Calculated properties

Compound; System; Method; Remark; Initial-state O 1s binding-energy shift (relative to its element's mean in the defect-free film) [eV]; Initial-state O 1s binding-energy shift (relative to the same atom without the defect) [eV]
underdense amorphous InGaZnO4 of density 5.53 g/cm³; "O atom (bonded to 1 In, 1 Ga and 2 Zn; to 1 In and 3 Zn without the defect; 3.07 Å from the defect) at interstitial H (charge -1; as H on metal; nearest metals Zn at 1.6 Å, Zn at 1.7 Å, In at 3.2 Å, In at 3.4 Å and Zn at 3.4 Å)"; r2SCAN; "not checked against measurements; a learned potential made the glass; usually not the lowest form at this charge; without the cell's charged background, about 0.2 eV higher per unit of positive charge; with the core hole its sign may differ"; 0.33; 0.29